Computed values

## ferroelectric orthorhombic hafnia, N–Ta defect pair (N(O)–Ta(Hf)), charge +1, spin 1/2, on the O site with 3 Hf at a mean 2.10 Å, about C1 symmetry, nucleus: O with 1 Ta at 2.07 Å and 2 Hf at 2.08 to 2.18 Å, 2.63 Å from the atom with the most spin
DD-PBE0 on HSE06 geometries results
remark: the electron may be partly the host's own
isotropic hyperfine parameter a for ¹⁷O: -7.12 MHz
anisotropic part b of the ¹⁷O hyperfine interaction (A∥ = a_iso + 2b): -6.40 MHz
electric quadrupole interaction constant eQV_zz/h of O-17: 1.99 MHz
Voronoi atomic spin population ρ: 0.035 electrons